When SrFe<sub>2</sub>(PO<sub>4</sub>)<sub>2</sub> (space group P2<sub>1</sub>/c) is calculated with r2SCAN+U, the modulus of rigidity is 45 GPa and the elastic modulus (E) is 114 GPa.

When a (11-20)-oriented 8H-ZnS surface (atoms: as cut) is calculated with r2SCAN+rVV10, the ionisation potential from a semi-local functional is 5.57 eV and the E<sub>vac</sub> − E<sub>CBM</sub> (semilocal DFT) is 2.85 eV. Experimentally, ZnS (phase not stated) has an ionisation energy of 7.5 eV and an electron affinity of 3.9 eV (300 K).

When CdIn<sub>2</sub>GeN<sub>4</sub> (space group I-42m) is calculated with a search for surface states (r2SCAN+rVV10) (remark: may differ on a face or cut of like energy), the computed surface electronic gap from a semilocal exchange-correlation functional is 0.29 eV.

When the (101) surface of Ba3Bi2O6 (space group I4/mmm) is calculated with r²SCAN, the VBM depth below vacuum is 2.94 eV.

When BaMg<sub>2</sub>O<sub>3</sub> (space group P-3m1) is calculated with r²SCAN, the volumetric mass density is 5.09 g/cc, the decomposition energy (negative if stable) is 331 meV/atom and the cohesion energy is 4.90 eV per atom.

We ran r²SCAN on Na<sub>2</sub>BiO<sub>3</sub> (space group C2/c) and found that its volumetric mass density is 6.30 g/cc, its decomposition energy (negative if stable) is 24 meV/atom, its cohesion energy is 3.66 eV per atom and its density of states at the Fermi energy is 0.04 per eV per atom.

When GaMo4Te4Se4 (space group F-43m) is calculated with r²SCAN, the volumetric mass density is 6.86 g/cc, the decomposition energy (negative if stable) is -15 meV/atom and the cohesion energy is 3.97 eV per atom.

When Li3Cu6Al (space group P21/m) is calculated with r²SCAN, the K<sub>0</sub> is 82 GPa.